Rh(In) in bixbyite indium(III) oxide (charge +2, spin 1, on the In site with 6 O at a mean 2.18 Å, about Ci symmetry, nucleus: In with 6 O at 2.10 to 2.39 Å, 3.37 Å from the atom with the most spin, mean of 2 alike) was studied in HSE (remark: the isotropic part lacks core polarization), where its ¹¹⁵In hyperfine A-tensor eigenvalue with the smallest absolute value equals 2.77 MHz, its principal ¹¹⁵In hyperfine coupling constant of intermediate magnitude equals -6.10 MHz and its principal ¹¹⁵In hyperfine coupling constant of largest magnitude equals -7.68 MHz.
the nonpolar orthorhombic Pbcn polymorph of Hf0.5Zr0.5O2 (in-plane lattice fixed to the polar phase's (101) plane at +3% biaxial strain, most stable orientation of this phase, one Hf16Zr16O64 special quasirandom structure) was studied in HSE06 on r2SCAN+rVV10 geometries (remark: not checked against measurements), where its energy above the polar Pca2_1 film equals -34.0 meV per formula unit.
Al(Zr)-C(O) in monoclinic zirconium dioxide (charge +2, at a 3-fold site of O, C1 symmetry, local vibrational mode: the 2nd highest of 2, mainly a stretch of O-C) was studied in r²SCAN (remark: its lab check passed, but had no case like this), where its harmonic vibrational frequency equals 1010 cm-1, its harmonic frequency with ¹³C substituted for ¹²C at the defect C atom equals 985 cm-1 and its harmonic wavenumber after ¹⁶O → ¹⁸O isotopic substitution of one oxygen atom 1.39 Å from the defect's carbon equals 995 cm-1.
Vanadium (V, which isn't a vacancy) on Si's site next to a vacancy of Si in 4H-SiC (space group P63mc) (on the hexagonal site of Si and the quasi-cubic site of Si, net spin 1 μB at charge -2 and 0 μB at charge -3) was studied in HSE (remark: the spin is unsure; may be a broken-symmetry spin state), where its (3-/2-) charge transition level above the VBM equals 2.66 eV and its (3-/2-) charge transition level below the CBM equals 0.48 eV.
A surface Al atom (bonded to 3 N, and to O of the adsorbate; 1.8 Å below the adsorbate-free surface's top heavy atom) beside reacted acetic acid (split into C2H3O2 (on Al) and H (on O)) on AlN(0001) with three OH and one H2O per four outermost Al atoms, one on each (adsorbed at a surface density of 1.00 × 10¹⁴ per cm²) was studied in r2SCAN on r2SCAN+rVV10 geometries (remark: the slab has an unscreened polarization field; the surface is metastable, as it has a lower form; other products may be lower), where its initial-state Bader charge of Al (no core hole) equals 2.43 e and its Bader charge on core-ionised Al, counting the hole's positive charge equals 2.77 e.
Within HSE, a C vacancy near the interface of nitrided SiO2 on the polar faces of 4H-SiC (0.8 Å into the 4H-SiC from interface 2, the C face, (000-1), of 4H-SiC against nitrided SiO2, at a site bonded to 1 O + 3 Si) (remark: one site in one model; one charge is only metastable; this method missed its lab check; includes rebonding) is found to have a vertical transition level for charge -2 to -1 above the VBM of 4H-SiC of 2.53 eV, a structural relaxation energy after vertical charging, q = -2 to q = -1 of 0.90 eV and a configuration coordinate displacement ΔQ for the -1/-2 transition of 3.3 amu^½ Å.
Within RPBE on r2SCAN geometries, In on Ti's site in RuTi (space group Pm-3m) (rich limits set by the pure elements or spontaneous vacancies, ignoring other compounds) (remark: not checked against measurements) is found to have a heat of solution of bulk indium at the Ru-rich limit of -0.10 eV and a heat of solution of bulk indium at the Ti-rich limit of 1.38 eV.
Within ωB97M-V/SMD//B3LYP-D4, the aqueous cleavage of the Ti-N bond of Ti(NH2)3-NHTi(NH2)3 (a cluster model of a nitrogen-rich nitride of Ti) by HF2⁻ (3 additional explicit water molecules, 1 M etchant, pathway in which the metal first binds the incoming group) (remark: this method missed its lab check; the change with temperature is unreliable; rough, as its top isn't a saddle; the metal has fewer neighbors than in many solids, so may react far more easily than its film; the metal may hold too few waters; ωB97M-V's barriers on metals are below measured ones; forms with a further bridge, which can be much lower, were left out) is found to have an overall free-energy barrier ΔG‡ (80 °C, largest climb from the reactants or any earlier minimum, even an off-pathway one) of 40.7 kJ/mol and a per-bond log10 TST rate (rate in s⁻¹) for 1 M etchant at T = 80 °C of 6.9.
Within HSE, O interstitial in amorphous In-Ga-Zn-O (In:Ga:Zn = 1:1:2) (at a site where it rests at charge 0 as a peroxide ion, with O bonded to Zn at 1.97 Å, In at 2.17 Å, and O bonded to Zn at 2.06 Å, Zn at 2.06 Å, Zn at 2.41 Å, Fermi level at the conduction band minimum, against ½O2) (remark: a learned potential made the glass; not checked against measurements, and a related check on crystals missed; a single hole may be bound too weakly; one site in one model) is found to have an energy required to form the defect in charge state -1 of 0.54 eV.
Within HISS, interstitial O near the interface of ZrO2/SiO2 on Si(001) (2.4 Å into the amorphous SiO2 from interface 3, the second interface of SiO2 with ZrO2, bonded to 2 Si at charge 0, bonded to 2 Si at charge -2, Fermi level at the VBM of Si, against O2 molecules) (remark: one site in one model; the defect moves or rebonds away from this site; not converged with the cell's size; not checked against measurements) is found to have a formation energy of the -1 charge state of 0.95 eV.
An O atom (bonded to 3 In and 1 Ga; 2.96 Å from the defect) at an O vacancy holding two H (charge +2; as one H on metal and a hydroxyl; the missing O was bonded to 3 In and 1 Ga; nearest metals In at 2.1 Å, In at 2.2 Å, Ga at 2.4 Å, In at 2.4 Å and Ga at 3.7 Å) in amorphous phase of In-Ga-Zn-O with 3:2:1 cation stoichiometry was studied in HSE06 on r2SCAN geometries (remark: such values missed their lab check; a learned potential made the glass), where its nuclear quadrupole coupling constant C_Q of ¹⁷O equals -1.33 MHz.
Within ωB97M-V/SMD//B3LYP-D4, the transition state in the aqueous oxidation of the Si-Si bond of SiH3-SiH3 (a cluster model of silicon) by H2O2 with H3O⁺ (3 further explicit waters, etchant at 1 mol/L, its parts already together, one-step oxidation; at this point: 2 Si-O bonds form, Si-Si breaks, O-O breaks and 2 H transfers) is found to have a Wiberg bond index of the Si–Si bond to the leaving group of 0.83, an IAO-derived charge of the silicon center of 0.35 e, an IAO-derived partial atomic charge on the Si being displaced of 0.57 e and a bond order (Wiberg) of the nascent Si–O bond of 0.12.
An ordered monolayer of the thiol C8H18S (R-SH → RS* + ½ H2, R = octyl) on bare Cu(110) surface (molecules packed at 4.46 per nm², 2 to a cell) was studied in rev-vdW-DF2 (remark: not checked against measurements; without the metal adatoms that real thiolates bind; a thicker slab binds a little more weakly), where its energy of reaction per attached molecule starting from the unfunctionalised substrate and the gas (negative if downhill) equals -2.07 eV and its SAM formation energy per area vs the unfunctionalized surface and gas-phase precursor (favorable when negative) equals -9.2 eV/nm².
An O atom (bonded to 3 In; 3.19 Å from the defect) at an O vacancy holding two H (charge 0; as two H on metals; the missing O was bonded to 2 In, 1 Ga and 1 Zn; nearest metals Zn at 2.1 Å, Ga at 2.1 Å, In at 2.2 Å, In at 2.3 Å and In at 3.4 Å) in amorphous phase of In-Ga-Zn-O with 5:1:3 cation stoichiometry was studied in HSE06 on r2SCAN geometries (remark: such values missed their lab check; a learned potential made the glass), where its nuclear quadrupole coupling constant C_Q of ¹⁷O equals 5.41 MHz.
H absorbed interstitially just under the Al-terminated NiAl(100) surface (1.5 H atoms/nm², lowest-energy site within 2.15 Å below the surface) was studied in rev-vdW-DF2 (remark: this method missed its lab check on pure metals; the clean slab may be magnetic), where its absorption energy of H relative to ½ H2(g) (negative = exothermic) equals 0.76 eV.
Within LAK on r2SCAN geometries, GaN (P63mc) with Pb on 1.39% of the Ga sites (6.1×10²⁰ cm⁻³) (periodic array of neutral dopants, at the undoped r2SCAN lattice, no spin-orbit coupling) (remark: not checked against measurements; one dopant per cell can't show mixed charge states) is found to have a ratio of free-carrier concentration in the host bands to dopant concentration of 0.00.
Zn(Al)-H(i) in alpha-aluminum oxide (space group R-3c, rhombohedral) (charge -1, spin 1/2, about C3 symmetry, nucleus: Al with 6 O at 1.85 to 1.98 Å, 3.68 Å from the atom with the most spin, mean of 3 alike) was studied in r2SCAN on HSE06 geometries (remark: this charge is never the stable one; the isotropic part lacks core polarization), where its isotropic component of the aluminum-27 hyperfine interaction equals 5.99 MHz and its ²⁷Al anisotropic hyperfine constant b (A∥ = a + 2b) equals 0.67 MHz.
Within r2SCAN+rVV10, t-phase (P42/nmc) ZrO2 with an uncompensated O-vacancy concentration of 3.12% of O sites (in-plane lattice fixed to that of the (111)-oriented polar phase under +2% biaxial strain, own lowest-energy orientation, Zr32O62 supercell) is found to have a mean in-plane stress (tensile positive) of 4.3 GPa.
Within harmonic transition-state theory on RPBE//rev-vdW-DF2, Al(C2H5)3Cl(ads) → Al(C2H5)2Cl(ads) + C2H5(ads) on mixed-terminated (Al/Ru) RuAl(110) (remark: a bond is so stretched that an adsorbate may be little more than its pieces) is found to have a base-10 logarithm of the forward reaction rate constant in s⁻¹ at 200 °C of 9.4, a base-10 logarithm of the forward reaction rate constant in s⁻¹ at 300 °C of 10.0 and a base-10 logarithm of the forward reaction rate constant in s⁻¹ at 400 °C of 10.4.
Within r2SCAN with a full core hole, an O atom (neighbours Ga at 1.89 Å (which has 4 O), Zn at 1.91 Å (3 O), Ga at 2.03 Å (3 O); 2.69 Å from the defect) at an O vacancy (charge 0; the missing O was bonded to 2 Ga and 1 Zn; nearest metals Ga at 1.5 Å, Ga at 1.7 Å, Zn at 2.6 Å, Zn at 3.2 Å and Ga at 3.6 Å) in a-GaZnO (Ga:Zn = 2:1) (spectrum broadened by 1 eV, photon energies calibrated using the experimental ZnO peak) (remark: not checked against measurements; a learned potential made the glass) is found to have an O K-edge σ_abs at peak 1 of 3 of 1.53 Mb, an O K-edge XAS intensity at the top of peak 2 of 3 (as a cross section) of 0.81 Mb and an O K-edge XANES peak cross-section (peak 3 of 3) of 0.46 Mb.
Within HSE, Ca(Ga)-Sc(Ga) in hexagonal gallium nitride (charge +1, spin 1, about Cs symmetry, nucleus: Ga with 4 N at 1.91 to 1.99 Å, 1.99 Å from the atom with the most spin, mean of 2 alike) (remark: the isotropic part lacks core polarization) is found to have a ⁶⁹Ga isotropic hyperfine coupling of -41.3 MHz and an anisotropic part (A∥ − a_iso)/2 of the ⁶⁹Ga hyperfine interaction of 0.94 MHz.
Fe(Sn) in rutile tin dioxide (space group P42/mnm, tetragonal) (spin magnetic moments of 4 and 5 μB in charge states 0 and -1, respectively) was studied in HSE (remark: such values missed their lab check), where its full width at half maximum of the emission band at 0 K for electron capture at charge 0 equals 0.61 eV.
crystalline germanium (Fd-3m) with 6.8×10²⁰ cm⁻³ of magnesium impurities occupying 1.56% of the lattice sites (neutral dopants on a regular lattice, r2SCAN cell of the dopant-free crystal, SOC off, L valley used for the CBM) was studied in LAK on r2SCAN geometries (remark: not checked against measurements; the band is ill-defined at some k-points; the mass is rough, as the band is strongly mixed), where its band velocity at E_F normalised to the undoped value after correction for band folding by the dopant array equals 0.86.
Cu(Al) in Al8SbAs7 (space group F-43m, cubic) (site 16e of an ordered alloy, neighbours 3×As and 1×Sb, ⟨d⟩ = 2.49 Å) was studied in DD-RSH-CAM (remark: may be too deep; less sure for a partly filled d or f shell; this method missed its lab check), where its (2-/1-) charge transition level above the VBM equals 1.31 eV and its (2-/1-) charge transition level below the CBM equals 0.48 eV.
Within rev-vdW-DF2, monolayer InSe on a polar monolayer of α-In2Se3 (1×1 on 1×1 cells, the polar layer strained to fit, as the polar layer's dipole switches from away from InSe to toward it) (remark: not checked against measurements; sensitive to the choice of valence shells) is found to have an energy change per unit area of 1.08 meV Å⁻².
Ti diffusion along the coincidence interface of Mo(110) with Si-terminated 3C-SiC(111) (surface cell ratio 6:5, misorientation 19.5°, ε1 = 2.3% and ε2 = 0.2% in SiC) was studied in RPBE (remark: the same calculation in r2SCAN missed its lab check; an idealized interface; may depend on the cell's width), where its energy barrier for Ti interstitial or interstitialcy migration along [-111] equals 1.16 eV and its energy barrier for Ti interstitial or interstitialcy migration along [1-12] equals 1.16 eV.
the reaction Ni(dmap)2* → Ni(dmap)* + dmap* on Ni/Si-terminated NiSi(111) precovered with 13.0 Si per nm² (1.54 nm² cell, dmap: 1-dimethylamino-2-propoxide) was studied in harmonic transition-state theory on optB88-vdW//rev-vdW-DF2 (remark: the same calculation in rev-vdW-DF2 missed its lab check on clean surfaces' barriers; the search may have missed a lower arrangement of the layer), where its base-10 logarithm of the forward reaction rate constant in s⁻¹ at 200 °C equals 12.2, its base-10 logarithm of the forward reaction rate constant in s⁻¹ at 300 °C equals 12.3, its base-10 logarithm of the forward reaction rate constant in s⁻¹ at 400 °C equals 12.3 and its log10 of the reactive sticking coefficient at 300 °C equals 0.0.
[WO2F2(OH)2]3- (solvent: water) (doublet state, octahedral geometry) was studied in ωB97M-V/SMD//B3LYP-D4 with no outer waters, where its highest occupied orbital eigenvalue ε_H equals -5.518 eV, its LUMO energy level (E_LUMO, potentially a diffuse state) equals 1.150 eV, its implicit-solvent free energy of solvation equals -1959.9 kJ/mol and its dipole moment relative to the centre of mass equals 5.14 D.
Ti(i) in hexagonal germania (minimum-energy geometry along the jump path) was studied in GGA-PBEsol (remark: not checked against measurements), where its relaxation volume in charge state +2 with the Fermi level at the valence band maximum equals 18.8 Å3 and its relaxation volume ΔV_rel of the +2 charge state, Fermi energy at the conduction band edge equals 28.7 Å3.
Within PBE0-D3(BJ)//ωB97X-D3(BJ), the ligand exchange Ir(acac)(CO)2 + TiCl4 → IrCl(CO)2 + Ti(acac)Cl3 in the gas phase (acac: acetylacetonate) (remark: not checked against measurements) is found to have a singlet TS enthalpy at 298 K with respect to the isolated reactants (step 1 of 2) of 21.4 kJ/mol.
a polar Pca2_1 Hf0.5Zr0.5O2(001) slab between the (110) faces of two tungsten electrodes shorted together (8-cation-plane ordered-alloy film, bcc W electrodes strained to the film's in-plane lattice, abrupt monodomain model, P referenced to cubic fluorite, P pointing up (bottom to top), one H interstitial between cation planes 2 and 3 counted from the bottom, 1 per 79 Å², charge-neutral supercell, layers numbered from the interface P points away from) was studied in r2SCAN+rVV10 (remark: not checked against measurements), where its change in band position relative to the Fermi level in cation plane 1 on introducing the defect equals -0.11 eV, its change in band position relative to the Fermi level in cation plane 2 on introducing the defect equals -0.32 eV, its change in band position relative to the Fermi level in cation plane 3 on introducing the defect equals -0.34 eV, its change in band position relative to the Fermi level in cation plane 4 on introducing the defect equals -0.28 eV, its change in band position relative to the Fermi level in cation plane 5 on introducing the defect equals -0.20 eV and its change in band position relative to the Fermi level in cation plane 6 on introducing the defect equals -0.14 eV.
A surface Ga atom (bonded to 2 As, and to 2 O of the adsorbate; 0.3 Å below the adsorbate-free surface's top heavy atom) beside intact adsorbed RuO4 on pristine GaAs (110) facet (adsorbed at a surface density of 0.74 × 10¹⁴ per cm²) was studied in PBEsol ΔSCF on r2SCAN+rVV10 geometries (remark: its lab check passed, but had no case like this; partly dissociated, with a bond stretched by over 18%; its calibration, in a metal, may not carry over; a bond of the surface opens), where its binding energy E_b of the gallium 2p3/2 level with respect to the vacuum level of the surface without adsorbates (calibrated to one measured line) equals 1121.59 eV.